| crystal | system | method | remark | result |
|---|---|---|---|---|
| bare Cu2O(111) | reaction TiCl4 → TiCl3* + Cl* (dissociative adsorption), calculated in a cell of 1.24 square nanometers | r2SCAN+rVV10 | other bonds change too | length of the new Ti-O bond in the product 1.76 Å; length of the new Cl-Cu bond in the product 2.08 Å |
| hydroxylated anatase TiO2(001) surface with a terminal OH density of 4.7 nm⁻² | reaction O-H* + O-Ti(NEt2)3* → (O)2Ti(NEt2)2* + HNEt2 (later ligand exchange; following O-H* + Ti(NEt2)4 → O-Ti(NEt2)3* + HNEt2; the grafted Ti is bonded to one O of the surface), cell cross-section 1.28 nm² parallel to the surface | r2SCAN+rVV10 | may be largely strain | length of the new Ti-O bond in the product 1.91 Å |
| (OH + H)/Si(100)-(2×1) at one pair per dimer with all OH along the same edge of the row | reaction O-H* + Ti(NMe2)4 → O-Ti(NMe2)3* + HNMe2 (first ligand exchange), calculated in a cell of 1.18 square nanometers | r2SCAN+rVV10 | - | length of the new Ti-O bond in the product 1.82 Å |